Simulation summary

Task: estimate the LDA result for ordered HgCl0.5I0.5 (I4mm) (+3% uniaxial deformation along [110], cell otherwise fixed).
Answer: strain energy 3.250 meV/atom and uniaxial tensile stress (negative in compression) 1.109 GPa

Task: estimate the r2SCAN result for Au9HgSn2 (C2) ((001) biaxial strain, ε = +1%) (remark: doubtful).
Answer: strain energy 0.876 meV/atom

Task: estimate the PET-OMAD-S (machine-learned potential) result for TiNbRu4IrAl3 (Amm2) ((100) biaxial strain, ε = -2.25%).
Answer: strain energy 16.61 meV/atom and direction-averaged in-plane stress σ_ip (positive for tension) -8.628 GPa

Task: estimate the PET-OMat-S (machine-learned potential) result for SiO2 (P6222) (-3% biaxial strain in the (0001) plane).
Answer: strain energy 11.35 meV/atom and direction-averaged in-plane stress σ_ip (positive for tension) -4.295 GPa

Task: estimate the MACE-MPA-0 (machine-learned potential) result for Li2TaNbO6 (R3) ((10-10) biaxial strain, ε = +0.75%).
Answer: strain energy 0.557 meV/atom and direction-averaged in-plane stress σ_ip (positive for tension) 0.998 GPa

Q: What does vdW-DF-cx give for PtNi3Ge4 (Pm) (+4.5% biaxial strain in the (001) plane) (remark: doubtful: it includes the strain energy of another functional's geometry)?
A: The strain energy is 40.72 meV/atom.

Task: estimate the PET-OMat-S (machine-learned potential) result for Co2Ni2Cu (R3m) (+1.5% biaxial strain in the (0001) plane).
Answer: strain energy 5.869 meV/atom and direction-averaged in-plane stress σ_ip (positive for tension) 5.524 GPa

Q: What does PBE give for In3AlP2As2 (Pmm2) ((001) biaxial strain, ε = -3%)?
A: The strain energy is 13.60 meV/atom and the direction-averaged in-plane stress σ_ip (positive for tension) is -2.827 GPa.